| compound | space group | system | expt. | method | remark | result |
|---|---|---|---|---|---|---|
| TbFe2Si2 | I4/mmm, tetragonal | gallium atom occupying a silicon lattice site (GaSi), 1 out of 10 | - | PBEsol+DMFT | not the ground state | largest lasting magnetic moment of any d shell in the paramagnetic regime 0.548 μ_B; maximum instantaneous local moment of a d shell 1.779 μ_B |
| Ni$_{3}$Pt$_{4}$Ta$_{2}$(001) slab | C2/m | 15.1 Å thick film | - | DFT-r2SCAN | - | vacuum work function 4.80 eV |
| IrLiF$_{6}$ | R$\bar{3}$ | neutral Li-on-Ir antisite defect, 32 atoms per supercell, pure elements as reference | - | SevenNet-l3i5 (machine-learned potential) | - | ΔE$_{f}$ 5.03 eV |
| Mo$_{2}$ZrO$_{8}$ | C2/m | Hf-for-Zr substitution, 1/4 substitution | - | r2SCAN+rVV10 | doubtful: the cells may differ in a second way, such as a distortion that only some of them made, so their differences needn't come from the stated change | unit-cell parameter a 10.24 Å; lattice constant b 5.856 Å; unit-cell parameter c 5.634 Å; ΔV/V (per-atom volumes) 7.559 % |
| InNi$_{2}$La | P6$_{3}$/mmc | Y-for-La substitution, 1/8 substitution | - | r2SCAN+SOC | doubtful: it includes the strain energy of another functional's geometry | energy of substitution 0.00 eV |
| BiYK$_{2}$S$_{4}$ | P2/m | neutral missing K atom (site 2 of 2), 32 atoms per supercell, pure elements as reference | - | DFT-HSE06 | doubtful: it includes the strain energy of another functional's geometry | ΔE$_{f}$ 3.63 eV |
| ordered Cd$_{0.5}$Hg$_{0.5}$Te | P3m1 | neutral Cd-on-Te antisite defect (site 6 of 6), 36-atom supercell | - | r2SCAN+D4 | doubtful | net μ$_{spin}$ per cell 0.444 μ_B; highest spin moment of any atom 0.054 μ_B |
| Sn$_{2}$In$_{3}$Au$_{3}$(110) slab | Pmm2 | 9.5 Å thick film | - | DFT-r2SCAN | - | vacuum work function 4.39 eV |
| As$_{5}$Te$_{7}$I | P1 | Si-for-As substitution (site 1 of 5), 1/10 substitution | - | vdW-DF-cx | - | energy of substitution 0.34 eV |
| SnClBr | Pnma | neutral missing Br atom, 24-atom supercell | - | DD-r2SCANH | - | calculated maximum gap around the Fermi energy 1.685 eV; calculated highest occupied to lowest unoccupied eigenvalue gap 1.655 eV; net μ$_{spin}$ per cell 1 μ_B; highest spin moment of any atom 0.182 μ_B |
| Ag2SiSeTe2 | Cmc21 | (010) surface, 11.1 Å film | - | DFT-HSE06 | - | avg. NN distance r$_{NN}$ 2.492 Å; slab thickness between the outermost nuclei 9.221 Å; minimum interatomic distance 2.163 Å |
| cubic CaF$_{2}$(311) slab | - | 9.8 Å thick film | bulk CaF2 (Fm-3m): band gap 12.1 eV | DFT-HSE06 | - | calculated E$_{g}$ 7.71 eV |
| TiAl3 | I4/mmm | - | - | LAK | - | electronic density of states near the Fermi level (within about 0.4 eV) 0.342 states/eV per atom |
| Rh5Zn4Si | P4/mmm | (110) surface, 4.2 Å film | - | DFT-HSE06 | doubtful: it includes the strain energy of another functional's geometry | γ$_{surf}$ 1.85 J m⁻² |
| TiMnRhCo | F-43m | (110) surface, 6.3 Å film | - | DFT-r2SCAN | doubtful | net magnetic moment μ 1.18 μB per atom |
| AuYCaSeTe$_{2}$ | Cmcm | Hg-for-Au substitution, 1/6 substitution | - | DFT-HSE06 | doubtful: it includes the strain energy of another functional's geometry | energy of substitution 1.28 eV |